Relaxed structures from a DFT study of a Si vacancy near the interface of SiO2 on Si0.75Ge0.25(110) strained to Si

They can include metastable forms and reference structures, such as a clean host or a free molecule. Learned potentials proposed many of the starting structures, and made any amorphous part.

A periodic cell (Ge24H6O73Si127, charge +2), relaxed in r2SCAN:
230
Lattice="10.8886 0 0 0 11.5491 0 -0.1192 0.8476 31.2664" pbc="T T T"
Si 1.51 4.101 0.533
Si 1.495 0.329 0.602
Si 7.934 2.165 0.63
Si 7.97 6.09 0.619
Si 1.469 7.906 0.641
Si 2.867 6.04 0.669
Si 2.728 9.889 0.69
Si 2.905 2.207 0.763
Si 6.692 4.144 0.827
Si 6.712 8.046 0.828
Si 8.08 9.942 0.792
Si 6.636 0.222 0.852
Si 0.017 4.129 2.447
Si 0.007 0.31 2.496
Si 9.497 2.21 2.46
Si 9.495 6.038 2.458
Ge 0.026 7.956 2.568
Si 9.543 9.931 2.614
Si 4.034 6.055 2.707
Si 3.986 9.914 2.684
Si 5.347 0.254 2.781
Si 4.049 2.189 2.782
Ge 5.409 4.125 2.8
Ge 5.393 8.004 2.784
Si 1.235 0.283 4.532
Si 8.143 2.202 4.465
Si 1.284 4.168 4.475
Si 8.194 6.061 4.484
Si 6.78 0.297 4.62
Ge 2.614 2.207 4.635
Si 2.676 6.046 4.598
Si 1.307 7.954 4.608
Ge 2.648 9.917 4.63
Ge 8.181 9.908 4.591
Si 6.857 4.147 4.661
Si 6.806 7.96 4.668
Si 10.842 0.25 6.498
Ge 9.463 2.185 6.514
Ge 10.854 4.165 6.469
Si 4.075 6.043 6.513
Si 9.489 6.107 6.452
Si 10.858 7.992 6.536
Si 5.463 0.278 6.563
Ge 4.071 2.216 6.586
Si 5.482 4.134 6.56
Si 5.414 7.981 6.578
Si 4.065 9.925 6.572
Si 9.501 9.901 6.571
Ge 8.116 6.091 8.405
Ge 1.308 0.306 8.473
Si 6.798 0.279 8.523
Si 2.706 2.223 8.531
Si 8.093 2.216 8.468
Si 1.305 4.081 8.452
Si 6.778 4.137 8.531
Ge 2.692 6.054 8.481
Si 1.313 8.009 8.472
Si 6.728 8.026 8.526
Si 2.717 9.881 8.518
Si 8.143 9.903 8.49
Si 0.008 4.137 10.405
Si 4.048 6.092 10.432
Ge 9.499 6.072 10.399
Si 0.026 8.042 10.438
Si 9.482 9.941 10.422
Si 4.003 2.205 10.468
Ge 5.394 4.133 10.464
Si 5.413 7.987 10.48
Si 4.017 9.873 10.474
Si -0.024 11.826 10.457
Ge 5.393 11.816 10.451
Si 8.157 2.193 12.286
Ge 2.652 6.06 12.346
Si 2.683 2.181 12.399
Si 1.292 4.068 12.371
Si 6.807 4.104 12.375
Ge 8.13 6.071 12.403
Si 1.287 8.022 12.423
Si 6.725 8.002 12.436
Si 2.694 9.892 12.416
Ge 8.155 9.896 12.402
Si 1.323 11.822 12.374
Si 6.794 11.847 12.377
Ge 9.539 2.217 14.214
Si 4.059 2.17 14.306
Si 5.445 4.052 14.323
Si 0 4.161 14.317
Ge 4.099 6.051 14.324
Si 9.524 6.074 14.324
Si 5.425 11.832 14.321
Si -0.031 7.984 14.376
Si 5.413 8.028 14.39
Si 4.023 9.928 14.389
Si 9.477 9.867 14.389
Ge 0.017 11.773 14.371
Si 1.462 4.094 16.163
Ge 8.071 6.059 16.209
Si 6.756 11.823 16.248
Si 2.785 2.166 16.272
Ge 8.191 2.188 16.252
Si 6.743 4.094 16.267
Si 2.734 6.026 16.266
Si 8.073 9.901 16.272
Ge 1.315 7.973 16.373
Si 6.675 8.018 16.395
Si 2.719 9.926 16.385
Si 1.358 11.848 16.353
Si 0.191 4.197 18.081
Si 9.519 5.946 18.064
Si 4.12 2.176 18.225
Si 9.675 2.324 18.173
Si 4.032 5.988 18.215
Si 9.411 9.96 18.184
Si 5.463 11.795 18.221
Si 5.442 4.107 18.254
Si 10.677 7.971 18.266
Si -0.036 11.805 18.278
Si 5.283 7.943 18.386
Si 4.007 9.975 18.396
O 8.595 2.754 19.337
H 3.186 2.161 19.39
O 8.595 5.506 19.356
O 1.041 4.333 19.495
O 6.468 11.736 19.515
O 6.384 4.118 19.607
O 3.084 5.986 19.553
O 8.534 10.09 19.571
O 0.852 11.578 19.637
O 6.102 7.671 19.801
O 3.128 10.289 19.757
Si 7.967 4.128 19.946
Si 1.91 5.331 20.448
Si 7.436 10.861 20.476
Si 0.283 7.923 20.558
Si 1.779 10.653 20.603
O 1.004 6.54 21.02
O 1.094 9.249 21.008
H 9.84 7.968 21.185
Si 6.108 8.192 21.336
O 6.635 9.723 21.294
O 8.322 4.106 21.49
O 8.1 11.898 21.512
O 2.52 4.505 21.672
O 4.624 8.216 21.994
O 1.979 11.471 21.962
O 6.996 7.217 22.291
O 3.128 2.102 22.591
O 4.974 3.992 22.575
Si 3.382 3.691 22.748
Si 7.722 0.844 23.012
O 6.631 2.025 23
Si 8.756 4.606 22.951
O 9.2 6.171 23
Si 2.113 0.988 23.174
O 10 3.734 23.467
Si 8.112 7.279 23.487
O 0.738 1.702 23.642
Si 6.106 3.424 23.604
Si 4.445 8.341 23.606
O 8.422 8.873 23.659
O 9.062 1.286 23.767
O 7.392 4.387 23.815
O 7.037 11.173 23.784
O 3.2 9.279 23.977
Si 10.239 2.298 24.184
O 4.132 6.865 24.216
O 5.824 8.935 24.232
O 2.956 4.061 24.274
Si 7.233 9.719 24.414
O 2.709 11.779 24.477
O 0.786 10.095 24.825
H 0.354 9.239 24.851
O 5.365 3.28 25.046
O 7.839 6.849 25.045
Si 2.386 10.267 24.974
Si 3.918 3.808 25.565
O 10.145 2.532 25.792
Si 3.629 6.703 25.753
O 2.026 6.967 25.856
O 7.583 9.924 25.979
O 10.306 7.163 26.118
O 9.089 4.885 26.336
O 4.023 5.24 26.321
Si 8.828 6.48 26.278
H 6.676 0.719 26.487
O 3.283 2.692 26.529
O 2.858 10.011 26.509
O 4.395 7.851 26.584
Si 0.82 7.039 26.926
Si 9.479 3.441 26.952
Si 6.764 10.902 26.998
O 5.3 10.292 27.209
Si 4.073 9.276 27.282
O 8.14 2.806 27.624
O 8.154 7.041 27.634
O 1.388 1.312 27.791
Si 2.662 2.287 27.948
O 0.889 5.762 27.89
O 1.015 8.309 27.897
O 10.484 3.584 28.219
O 7.478 10.894 28.453
O 9.872 12.041 28.545
O 2.185 3.629 28.733
O 9.684 9.437 28.719
Si 0.802 4.464 28.819
O 3.848 8.88 28.845
O 3.746 1.49 28.858
Si 7.471 3.359 28.989
O 7.4 4.959 28.955
Si 7.442 6.559 28.988
Si 0.545 12.133 28.954
O 5.949 2.845 29.09
O 5.935 7.153 29.09
Si 0.359 9.19 29.058
O 1.114 10.624 29.147
Si 8.937 10.827 29.086
Si 4.77 7.993 29.839
Si 4.813 2.069 29.917
O 8.323 2.909 30.315
O 8.331 7.002 30.292
O 0.661 1.346 30.389
O 0.553 4.871 30.373
O 0.478 8.518 30.529
O 3.797 6.98 30.66
O 8.871 10.926 30.7
O 5.52 0.908 30.798
H 3.572 10.755 30.834
O 4.019 3.059 30.929
O 5.505 9.01 30.864
H 5.578 5.032 30.995

A periodic cell (Ge24H6O73Si127, charge +2), relaxed in r2SCAN:
230
Lattice="10.8886 0 0 0 11.5491 0 -0.1192 0.8476 31.2664" pbc="T T T"
Si 1.501 4.092 0.531
Si 1.488 0.318 0.606
Si 7.929 2.153 0.617
Si 7.959 6.074 0.621
Si 1.457 7.892 0.634
Si 2.858 6.03 0.661
Si 2.715 9.875 0.687
Si 6.627 0.209 0.841
Si 2.894 2.197 0.762
Si 6.68 4.127 0.822
Si 6.705 8.033 0.83
Si 8.072 9.93 0.79
Si 9.491 2.195 2.44
Si 0.014 4.114 2.446
Si -0.001 0.295 2.505
Si 9.481 6.018 2.462
Ge 0.012 7.937 2.561
Si 9.539 9.915 2.609
Si 4.024 6.041 2.698
Si 3.979 9.9 2.676
Si 5.338 0.24 2.773
Si 4.043 2.177 2.778
Ge 5.398 4.116 2.796
Ge 5.386 7.987 2.783
Si 8.15 2.184 4.44
Si 1.251 0.264 4.541
Si 1.285 4.156 4.475
Si 8.181 6.033 4.49
Si 6.774 0.281 4.604
Ge 2.61 2.193 4.638
Si 2.678 6.036 4.596
Si 1.298 7.928 4.598
Ge 2.639 9.883 4.627
Ge 8.174 9.894 4.58
Si 6.838 4.112 4.653
Si 6.803 7.948 4.665
Ge 9.461 2.166 6.447
Si 9.497 6.075 6.444
Si 10.83 0.225 6.519
Ge -0.017 4.135 6.478
Si 4.091 6.038 6.505
Si -0.024 7.961 6.537
Si 9.508 9.869 6.55
Si 5.447 0.245 6.552
Ge 4.044 2.176 6.594
Si 5.464 4.114 6.564
Si 5.434 7.974 6.584
Si 4.053 9.908 6.561
Si 8.138 2.162 8.441
Ge 8.136 6.056 8.404
Si 6.783 0.26 8.475
Si 1.329 4.098 8.466
Si 6.784 4.105 8.5
Ge 2.737 6.021 8.469
Si 1.341 7.957 8.463
Si 6.782 8.021 8.529
Si 2.723 9.833 8.533
Si 8.188 9.931 8.484
Ge 1.306 11.763 8.486
Si 2.656 2.184 8.573
Si 9.456 2.198 10.366
Si 0.004 4.054 10.401
Si 4.093 6.081 10.424
Ge 9.529 6.078 10.39
Si 0.059 8.052 10.427
Si 9.604 9.999 10.376
Ge 5.423 11.805 10.441
Si 4.025 2.186 10.461
Ge 5.429 4.109 10.457
Si 5.465 7.973 10.473
Si 4.064 9.85 10.463
Si 8.168 2.166 12.315
Ge 2.702 6.046 12.348
Si 2.692 2.2 12.38
Si 1.316 4.103 12.357
Si 6.804 4.097 12.396
Ge 8.159 6.052 12.389
Si 1.312 7.989 12.419
Si 6.797 8.015 12.411
Si 2.739 9.836 12.403
Ge 8.237 9.949 12.364
Si 6.785 11.834 12.398
Si 1.479 11.775 12.543
Si 4.074 2.162 14.319
Ge 9.524 2.231 14.266
Si 5.452 4.064 14.329
Si 0.024 4.153 14.31
Ge 4.13 6.069 14.32
Si 9.537 6.059 14.322
Si 5.436 11.819 14.322
Si -0.011 7.967 14.372
Si 5.467 8.037 14.38
Si 9.497 9.847 14.386
Si 4.048 9.921 14.411
Ge -0.009 11.776 14.379
Si 1.475 4.106 16.162
Ge 8.08 6.049 16.205
Si 2.79 2.17 16.271
Ge 8.207 2.192 16.287
Si 6.74 4.084 16.282
Si 2.759 6.036 16.264
Si 8.087 9.906 16.269
Si 6.765 11.824 16.26
Ge 1.319 7.962 16.38
Si 6.699 8.02 16.399
Si 2.719 9.913 16.389
Si 1.377 11.848 16.357
Si 0.203 4.197 18.084
Si 9.523 5.94 18.066
Si 4.116 2.176 18.232
Si 9.678 2.328 18.197
Si 4.042 5.99 18.222
Si 9.421 9.961 18.185
Si 5.461 11.795 18.222
Si 5.444 4.106 18.262
Si 10.678 7.967 18.27
Si -0.032 11.809 18.284
Si 5.297 7.941 18.386
Si 4.013 9.971 18.4
H 3.176 2.155 19.392
O 8.632 2.757 19.39
O 8.595 5.505 19.356
O 1.053 4.339 19.498
O 6.462 11.74 19.522
O 6.392 4.1 19.611
O 3.083 6.007 19.552
O 8.531 10.097 19.563
O 0.873 11.58 19.631
O 6.113 7.673 19.803
O 3.136 10.275 19.765
Si 7.971 4.13 19.961
Si 1.918 5.34 20.45
Si 7.436 10.864 20.476
Si 0.284 7.923 20.563
Si 1.788 10.651 20.606
O 1.007 6.542 21.028
O 1.09 9.253 21.01
H 9.839 7.968 21.189
Si 6.115 8.193 21.339
O 6.64 9.724 21.296
O 8.297 4.137 21.51
O 8.102 11.899 21.513
O 2.537 4.513 21.669
O 4.63 8.214 21.996
O 1.986 11.473 21.961
O 7.004 7.22 22.295
O 3.133 2.107 22.589
O 4.983 3.996 22.584
Si 3.391 3.695 22.749
Si 7.726 0.844 23.013
O 6.639 2.029 23.004
Si 8.754 4.612 22.971
O 9.205 6.176 23.024
Si 2.119 0.991 23.174
O 10.001 3.731 23.462
Si 8.113 7.285 23.497
O 0.744 1.705 23.642
Si 6.111 3.424 23.616
Si 4.447 8.34 23.608
O 8.424 8.879 23.666
O 9.069 1.28 23.766
O 7.397 4.384 23.844
O 7.036 11.176 23.785
O 3.201 9.28 23.974
Si 10.242 2.297 24.183
O 4.131 6.865 24.217
O 5.824 8.936 24.233
O 2.956 4.062 24.274
Si 7.232 9.723 24.418
O 2.714 11.78 24.475
O 0.787 10.101 24.817
H 0.35 9.248 24.854
Si 2.387 10.268 24.97
O 5.359 3.271 25.053
O 7.83 6.858 25.054
Si 3.914 3.805 25.567
O 10.144 2.534 25.79
Si 3.626 6.7 25.753
O 2.022 6.96 25.856
O 7.58 9.931 25.982
O 10.302 7.165 26.116
O 9.086 4.887 26.331
O 4.023 5.238 26.322
Si 8.824 6.482 26.281
H 6.667 0.723 26.492
O 3.268 2.692 26.528
O 2.854 10.01 26.506
O 4.39 7.85 26.583
Si 9.472 3.441 26.948
Si 0.816 7.038 26.924
Si 6.756 10.905 27.001
O 5.293 10.292 27.207
Si 4.067 9.275 27.282
O 8.129 2.805 27.612
O 8.155 7.04 27.64
O 1.374 1.312 27.794
Si 2.649 2.285 27.948
O 0.879 5.763 27.892
O 1.013 8.31 27.891
O 10.473 3.583 28.218
O 7.467 10.893 28.457
O 9.86 12.039 28.548
O 2.174 3.628 28.732
O 9.676 9.434 28.708
Si 0.791 4.463 28.818
O 3.843 8.879 28.845
O 3.733 1.486 28.854
O 7.386 4.954 28.945
Si 7.458 3.354 28.977
Si 7.435 6.554 28.989
Si 0.533 12.13 28.957
O 5.935 2.84 29.08
O 5.93 7.152 29.088
Si 0.351 9.188 29.052
O 1.104 10.622 29.146
Si 8.928 10.821 29.085
Si 4.763 7.988 29.838
Si 4.803 2.063 29.912
O 8.311 2.9 30.301
O 8.324 6.988 30.295
O 0.649 1.339 30.394
O 0.54 4.866 30.372
O 0.466 8.511 30.521
O 3.788 6.971 30.652
O 8.867 10.911 30.7
O 5.513 0.899 30.786
H 3.559 10.746 30.83
O 4.009 3.048 30.929
O 5.496 9.001 30.868
H 5.569 5.024 30.988

A periodic cell (Ge24H6O73Si127, charge -2), relaxed in r2SCAN:
230
Lattice="10.8886 0 0 0 11.5491 0 -0.1192 0.8476 31.2664" pbc="T T T"
Si 1.468 4.1 0.591
Si 1.448 0.333 0.673
Si 7.898 2.17 0.69
Si 2.822 6.045 0.718
Si 7.927 6.089 0.662
Si 1.421 7.907 0.689
Si 2.862 2.207 0.819
Si 2.683 9.892 0.76
Si 8.034 9.944 0.839
Si 6.593 0.224 0.888
Si 6.642 4.143 0.864
Si 6.666 8.044 0.877
Si 9.438 2.214 2.539
Si 10.857 4.128 2.507
Si 9.44 6.034 2.507
Si 10.84 0.317 2.561
Ge 10.852 7.961 2.601
Si 9.485 9.935 2.664
Si 5.31 0.259 2.818
Si 4.003 2.191 2.831
Ge 5.364 4.132 2.84
Si 3.978 6.052 2.756
Ge 5.345 8.005 2.831
Si 3.94 9.921 2.751
Si 8.144 6.055 4.548
Si 1.175 0.292 4.613
Si 8.121 2.205 4.584
Si 1.222 4.161 4.557
Si 2.608 6.052 4.648
Si 1.247 7.955 4.643
Si 6.733 0.306 4.663
Ge 2.566 2.21 4.69
Si 6.801 4.136 4.699
Si 6.753 7.958 4.729
Ge 2.585 9.92 4.691
Ge 8.129 9.913 4.655
Si 9.454 6.09 6.513
Si 5.402 0.274 6.601
Si 10.787 0.279 6.597
Ge 10.81 4.136 6.582
Si 5.409 4.157 6.587
Si 4.001 6.039 6.564
Si 5.35 7.986 6.639
Si 10.816 7.987 6.585
Si 4 9.938 6.635
Si 9.473 9.904 6.627
Ge 4.005 2.221 6.652
Ge 9.369 2.181 6.677
Si 6.752 0.295 8.509
Si 6.732 4.085 8.499
Ge 2.627 6.014 8.542
Ge 8.092 6.05 8.476
Si 1.317 8.01 8.498
Si 8.112 9.922 8.544
Ge 1.178 0.342 8.637
Si 2.625 2.235 8.603
Si 1.185 4.071 8.636
Si 6.734 8.013 8.55
Si 2.639 9.938 8.578
Si 8.087 2.198 8.772
Si 4.072 6.083 10.442
Ge 9.575 6.071 10.425
Si 0.018 8.037 10.442
Si 4.017 2.199 10.481
Ge 5.423 4.131 10.478
Si 5.411 7.991 10.492
Si 4.021 9.874 10.483
Si 9.518 9.914 10.451
Ge 5.41 11.803 10.476
Si 10.61 0.426 10.649
Si 10.649 3.943 10.583
Si 8.846 2.216 11.274
Si 7.033 0.47 12.229
Si 7.082 3.919 12.194
Si 2.678 2.192 12.397
Si 1.314 4.114 12.353
Ge 8.138 6.049 12.375
Ge 2.691 6.056 12.356
Si 1.337 8.025 12.406
Si 6.759 7.995 12.436
Si 2.719 9.912 12.426
Ge 8.144 9.91 12.391
Si 1.335 11.806 12.376
Ge 9.511 2.226 13.913
Si 4.154 2.159 14.239
Si 5.627 3.987 14.155
Si 5.587 11.862 14.167
Si 0.036 4.113 14.307
Ge 4.225 5.997 14.252
Si 9.576 6.05 14.284
Si -0.006 7.983 14.336
Si 4.135 9.962 14.332
Si 5.455 8.023 14.38
Si 9.529 9.886 14.357
Ge 0.035 11.831 14.367
Ge 8.317 2.188 16.082
Si 1.535 4.086 16.12
Si 2.873 2.161 16.211
Si 6.825 4.061 16.174
Si 2.831 5.999 16.194
Ge 8.124 6.053 16.175
Si 8.124 9.911 16.245
Si 6.828 11.85 16.171
Ge 1.413 7.965 16.288
Si 2.799 9.94 16.325
Si 1.425 11.851 16.314
Si 6.734 8.02 16.373
Si 0.259 4.186 18.018
Si 9.591 5.937 18.01
Si 9.728 2.326 18.06
Si 4.102 5.964 18.15
Si 9.48 9.973 18.137
Si 5.534 11.794 18.142
Si 4.199 2.178 18.167
Si 5.533 4.1 18.151
Si 10.751 7.974 18.181
Si 0.032 11.824 18.223
Si 5.32 7.942 18.342
Si 4.057 9.989 18.346
O 8.678 2.747 19.279
H 3.285 2.18 19.352
O 8.723 5.503 19.363
O 6.469 4.137 19.53
O 1.059 4.321 19.482
O 3.185 5.898 19.527
O 6.522 11.704 19.473
O 8.631 10.09 19.57
O 0.877 11.616 19.636
O 3.177 10.324 19.731
O 6.116 7.658 19.795
Si 8.047 4.119 19.87
Si 1.956 5.32 20.385
Si 7.493 10.843 20.424
Si 0.345 7.927 20.459
Si 1.812 10.665 20.55
O 1.099 6.566 20.959
O 1.136 9.257 20.963
H 9.92 7.943 21.137
Si 6.133 8.194 21.306
O 6.705 9.708 21.283
O 8.333 4.069 21.449
O 8.109 11.888 21.504
O 2.502 4.508 21.669
O 4.654 8.247 21.998
O 1.982 11.449 21.958
O 6.983 7.21 22.303
O 3.098 2.098 22.6
O 4.956 3.97 22.563
Si 3.358 3.687 22.726
Si 8.745 4.577 22.903
Si 7.71 0.82 22.989
O 6.598 1.986 23.005
O 9.189 6.143 22.994
Si 2.088 0.968 23.158
O 9.983 3.717 23.468
Si 8.107 7.252 23.482
Si 6.089 3.401 23.582
Si 4.463 8.341 23.601
O 0.71 1.672 23.657
O 8.435 8.843 23.676
O 9.028 1.28 23.778
O 7.381 4.357 23.776
O 7.041 11.145 23.776
O 3.221 9.283 23.984
Si 10.212 2.285 24.19
O 4.113 6.869 24.211
O 2.943 4.06 24.261
O 5.832 8.916 24.266
Si 7.246 9.698 24.415
O 2.69 11.778 24.478
H 0.411 9.181 24.715
O 0.798 10.049 24.84
O 5.351 3.278 25.034
O 7.824 6.822 25.044
Si 2.397 10.263 24.974
Si 3.899 3.799 25.55
Si 3.6 6.699 25.744
O 10.106 2.528 25.801
O 1.994 6.957 25.859
O 7.605 9.922 25.977
O 10.274 7.145 26.135
O 4.001 5.234 26.305
Si 8.792 6.468 26.298
O 9.051 4.872 26.36
O 3.259 2.689 26.519
O 2.873 10.024 26.511
H 6.654 12.245 26.472
O 4.362 7.838 26.586
Si 0.792 7.043 26.941
Si 9.451 3.43 26.979
Si 6.771 10.885 26.998
O 5.319 10.249 27.205
Si 4.068 9.263 27.296
O 8.107 7.043 27.643
O 8.122 2.794 27.667
O 1.367 1.327 27.813
O 0.862 5.776 27.914
O 0.992 8.326 27.889
Si 2.647 2.298 27.954
O 10.478 3.589 28.223
O 7.48 10.905 28.448
O 9.861 12.049 28.583
O 2.176 3.655 28.71
O 9.674 9.45 28.73
O 3.741 1.506 28.848
Si 0.786 4.473 28.846
O 7.384 4.961 28.938
O 3.832 8.876 28.851
Si 7.445 3.362 29.034
Si 7.403 6.561 29.016
Si 0.537 12.143 28.99
O 5.914 2.867 29.114
O 5.887 7.14 29.098
Si 0.351 9.199 29.074
O 1.11 10.631 29.132
Si 8.923 10.833 29.124
Si 4.779 2.083 29.949
Si 4.735 7.987 29.876
O 8.283 7.005 30.312
O 0.658 1.346 30.418
O 8.291 2.924 30.355
O 0.538 4.864 30.392
O 0.473 8.524 30.53
O 3.742 6.991 30.679
O 8.825 10.915 30.726
O 5.494 0.918 30.804
O 3.949 3.055 30.937
O 5.486 9.009 30.872
H 3.505 10.763 30.882
H 5.564 5.028 30.998

A periodic cell (Ge24H6O73Si127, charge -3, net moment 1 μB), relaxed in r2SCAN:
230
Lattice="10.8886 0 0 0 11.5491 0 -0.1192 0.8476 31.2664" pbc="T T T"
Si 1.495 0.321 0.643
Si 1.516 4.094 0.572
Si 7.948 2.159 0.661
Si 2.87 6.035 0.709
Si 7.981 6.075 0.654
Si 1.467 7.897 0.687
Si 2.734 9.88 0.736
Si 2.906 2.199 0.798
Si 8.087 9.932 0.829
Si 6.642 0.212 0.872
Si 6.695 4.132 0.863
Si 6.723 8.032 0.867
Si 0.015 0.298 2.521
Si 9.506 2.198 2.482
Si 0.032 4.119 2.482
Si 9.502 6.018 2.49
Ge 0.022 7.947 2.603
Si 9.544 9.923 2.642
Si 4.034 6.043 2.741
Si 3.999 9.899 2.723
Si 5.359 0.246 2.801
Si 4.052 2.181 2.812
Ge 5.415 4.12 2.839
Ge 5.408 7.987 2.82
Si 8.176 2.185 4.502
Si 1.295 4.16 4.527
Si 8.211 6.032 4.531
Si 1.245 0.27 4.563
Si 6.794 0.283 4.641
Si 2.682 6.051 4.644
Ge 8.198 9.895 4.636
Ge 2.623 2.196 4.677
Si 6.86 4.115 4.699
Si 1.303 7.943 4.65
Si 6.838 7.938 4.703
Ge 2.655 9.9 4.666
Si 0.001 0.223 6.542
Ge 9.479 2.141 6.525
Ge -0.02 4.137 6.532
Si 4.109 6.054 6.549
Si 9.509 6.09 6.507
Si 5.464 0.253 6.586
Si 5.457 4.129 6.596
Si -0.021 7.994 6.594
Si 5.489 7.988 6.635
Si 4.105 9.89 6.589
Si 9.506 9.907 6.626
Ge 4.046 2.18 6.658
Si 6.826 0.249 8.492
Si 8.131 2.19 8.523
Si 1.332 4.052 8.527
Si 6.798 4.116 8.515
Ge 2.702 6.022 8.5
Ge 8.139 6.099 8.476
Si 1.348 7.992 8.529
Si 2.729 9.88 8.496
Si 2.597 2.09 8.573
Si 6.876 8.125 8.574
Si 8.358 10.021 8.68
Ge 1.15 11.688 8.655
Si 9.551 1.898 10.39
Si 10.796 3.979 10.408
Si 4.11 6.091 10.429
Ge 9.647 6.152 10.402
Si -0.028 8.309 10.431
Si 10.184 10.816 10.426
Ge 5.422 11.8 10.448
Si 3.979 2.156 10.464
Ge 5.396 4.092 10.458
Si 5.474 8.005 10.479
Si 4.039 9.853 10.467
Ge 8.373 9.995 12.207
Si 1.15 11.648 12.182
Si 2.568 2.039 12.344
Si 8.14 2.177 12.266
Si 1.314 4.035 12.303
Ge 2.657 6.028 12.322
Ge 8.149 6.08 12.338
Si 6.809 4.095 12.386
Si 1.314 8.007 12.358
Si 6.859 8.095 12.393
Si 2.698 9.893 12.42
Si 6.811 11.806 12.405
Si 4.018 2.13 14.238
Ge 9.534 2.175 14.209
Si 5.407 4.04 14.28
Si 0.01 4.126 14.261
Ge 4.125 6.066 14.285
Si 9.541 6.053 14.273
Si -0.031 7.985 14.313
Si 5.472 8.039 14.337
Si 9.464 9.865 14.345
Ge 0.046 11.736 14.312
Si 5.422 11.812 14.299
Si 4.05 9.904 14.366
Si 1.47 4.089 16.118
Si 2.785 2.15 16.228
Ge 8.213 2.172 16.236
Si 6.74 4.064 16.217
Si 2.749 6.027 16.229
Ge 8.084 6.031 16.171
Si 6.759 11.809 16.239
Ge 1.314 7.959 16.322
Si 8.085 9.888 16.251
Si 1.36 11.835 16.318
Si 6.697 8.001 16.365
Si 2.722 9.908 16.356
Si 0.199 4.177 18.031
Si 9.524 5.92 18.03
Si 9.676 2.306 18.144
Si 4.123 2.167 18.18
Si 5.46 4.09 18.19
Si 4.044 5.967 18.174
Si 10.672 7.961 18.215
Si 9.414 9.96 18.153
Si -0.018 11.796 18.239
Si 5.458 11.78 18.193
Si 5.292 7.928 18.337
Si 4.002 9.958 18.36
H 3.209 2.169 19.367
O 8.669 2.733 19.398
O 8.639 5.489 19.375
O 1.038 4.317 19.477
O 6.428 11.715 19.544
O 6.407 4.089 19.564
O 3.132 5.944 19.559
O 8.553 10.097 19.578
O 0.842 11.577 19.646
O 6.102 7.66 19.792
O 3.131 10.256 19.762
Si 7.982 4.108 19.909
Si 1.914 5.319 20.398
Si 7.434 10.847 20.449
Si 0.283 7.906 20.488
Si 1.77 10.628 20.566
O 1.029 6.538 20.993
O 1.074 9.235 21.005
H 9.86 7.927 21.172
Si 6.116 8.182 21.306
O 6.667 9.703 21.318
O 8.237 4.106 21.493
O 8.084 11.881 21.521
O 2.488 4.495 21.668
O 4.639 8.216 22.001
O 1.97 11.434 21.96
O 6.981 7.203 22.302
O 3.099 2.088 22.606
O 4.949 3.973 22.576
Si 3.35 3.681 22.727
Si 8.72 4.582 22.93
Si 7.696 0.82 23.004
O 6.598 1.998 23.021
O 9.187 6.141 23.015
Si 2.083 0.956 23.153
O 9.966 3.703 23.444
Si 8.105 7.26 23.48
O 0.704 1.666 23.638
Si 6.083 3.408 23.599
Si 4.459 8.327 23.602
O 8.428 8.854 23.659
O 9.023 1.266 23.791
O 7.373 4.36 23.834
O 7.017 11.153 23.794
O 3.22 9.27 23.989
Si 10.21 2.279 24.178
O 4.124 6.855 24.215
O 2.933 4.056 24.262
O 5.83 8.908 24.261
Si 7.239 9.697 24.41
O 2.679 11.766 24.476
H 0.397 9.168 24.805
O 0.797 10.038 24.847
O 5.338 3.271 25.044
O 7.833 6.841 25.048
Si 2.396 10.251 24.98
Si 3.888 3.793 25.553
Si 3.608 6.693 25.747
O 10.131 2.534 25.786
O 2.005 6.964 25.844
O 7.615 9.91 25.969
O 10.294 7.157 26.123
O 9.085 4.881 26.341
O 3.993 5.226 26.312
Si 8.814 6.475 26.29
O 3.256 2.674 26.511
O 2.881 10.013 26.513
H 6.687 12.241 26.476
O 4.374 7.832 26.585
Si 0.809 7.031 26.934
Si 9.472 3.435 26.964
Si 6.79 10.877 26.994
O 5.329 10.254 27.18
Si 4.085 9.261 27.294
O 8.137 2.795 27.63
O 8.14 7.043 27.638
O 1.388 1.301 27.789
O 0.887 5.743 27.873
O 1.018 8.295 27.9
Si 2.663 2.274 27.951
O 10.491 3.579 28.214
O 7.501 10.878 28.44
O 9.884 12.026 28.552
O 2.191 3.629 28.704
O 9.7 9.428 28.715
O 3.764 1.485 28.835
Si 0.807 4.458 28.835
O 7.392 4.953 28.899
O 3.869 8.88 28.851
Si 7.459 3.355 29.003
Si 7.431 6.551 29.007
Si 0.559 12.121 28.971
O 5.932 2.849 29.07
O 5.921 7.143 29.078
Si 0.373 9.179 29.078
O 1.132 10.61 29.114
Si 8.95 10.813 29.109
Si 4.812 2.067 29.93
Si 4.776 7.987 29.872
O 8.313 2.917 30.313
O 8.323 6.978 30.295
O 0.692 1.334 30.387
O 0.571 4.87 30.373
O 0.496 8.515 30.535
O 3.785 6.983 30.662
O 8.867 10.908 30.705
O 5.543 0.91 30.781
H 3.543 10.742 30.845
O 3.991 3.049 30.91
O 5.538 9.002 30.862
H 5.617 5.022 30.995
